Crystal; Space group; System; Functional; Remark; Result
orthorhombic silica; Pna21; Cu_{i}⁰ defect, 24-atom cell; HSEsol; -; "calculated gap between the highest occupied and lowest unoccupied levels 0.881 eV; total spin magnetic moment of the cell 1 μB; largest local spin magnetic moment μ_spin 0.195 μB"
InAl2N3; P3m1; (11-20) surface, 9.8 Å film; GGA-PBE; -; ionisation energy 5.20 eV
SnGeSSe3; Pm; sheet, 1 layer; HSE06 hybrid DFT; -; calculated E_gap 0.95 eV
TaNbS8; P422; Se substituting for S, 6.25% Se; DFT-LDA; -; near-Fermi-level density of states (DOS, window half-width ≈ 0.4 eV) 0.243 states/eV per atom
monoclinic Hf2S2Se4Zr; Cm; 2D slab, 2 layers; PBE+D3(BJ); -; energy of cleavage 0.43 J/m²
rhombohedral indium monotelluride; R3m; 2D slab, 1 layer; HSE06@PBE; -; ionisation energy 5.80 eV
LaMnSi; P4/nmm; (100) surface, 10.0 Å film; revPBE; doubtful: it includes the strain energy of another functional's geometry; E_surf 1.18 J/m²
SSeZr; -; 2D slab; GFN1-xTB (tight binding); -; reciprocal of the direction-averaged inverse hole effective mass 0.459 m0
orthorhombic Pd4Pt2Si3; Amm2; -; GGA-PBE; doubtful: it includes the strain energy of another functional's geometry; formation energy per atom -0.68 eV atom⁻¹
cubic KLaO6Ti2; Fm-3m; -; GGA-PBE; -; "G_VRH 104.4 GPa; Young's modulus E in the Hill approximation 261.5 GPa; stiffness matrix element C11 319.4 GPa; stiffness matrix element C12 104.8 GPa; stiffness matrix element C44 102.5 GPa; ν_VRH 0.253"
CoPtGeSi; Pmn21; (100) surface, 8.7 Å film; r2SCAN meta-GGA; -; calculated E_gap 0.00 eV
MgBi; P-6m2; In substituting for Bi, under +1% of biaxial strain in the (0001) plane, 1 in 18; r2SCAN meta-GGA; -; near-Fermi-level density of states (DOS, window half-width ≈ 0.4 eV) 0.485 states/eV per atom
trigonal S7SeSn2Zr2; P3m1; -; PBE+D3(BJ); doubtful; "ε∞ (isotropic average) 9.553; orientationally averaged refractive index in the long-wavelength limit 3.091"
CoCuGaAs; Pmn21; (010) surface, 17.3 Å film; GGA-PBEsol; -; calculated E_gap 0.00 eV
hexagonal Ag5Sr2Zn5; P6mm; Pd_{Ag} defect (6-fold site), 20% Pd; GGA-PBE; doubtful; near-Fermi-level density of states (DOS, window half-width ≈ 0.4 eV) 0.477 states/eV per atom
trigonal C3N3Ti8V2; P3m1; -; PET-OMAD-S (machine-learned potential); -; "stiffness matrix element C44 39.03 GPa; highest Gamma-point phonon wavenumber of the calculated cell 672.6 1/cm"